Compound; Symmetry; System; Theory; Remark; m_e* [m_e]
monoclinic C4H3RuO4P; Cc, monoclinic; -; rVV10; doubtful; 4.62
triclinic C28H24N2O4Se4; P-1, triclinic; -; r²SCAN+D3(BJ); doubtful; 2.11
orthorhombic Rb2I3BrF2; Cmcm, orthorhombic; Amm2-type order, 50% pairs of dissimilar atoms; DFT-PBEsol; -; 0.35
trigonal TlNiAlF6; P312, trigonal; -; DFT-PBEsol; -; 5.05